{"compound": "In2CaSi2", "space_group": "P4mm, tetragonal", "method": "PBE+D4", "remark": "without LO-TO splitting", "ω_max(Γ) [cm^-1]": 332}
{"compound": "Ta4Sn2C3Ge3", "space_group": "P3m1, trigonal", "method": "DFT (LDA)", "near-Fermi-level density of states (DOS, window half-width ≈ 0.4 eV) [states/eV per atom]": 0.558}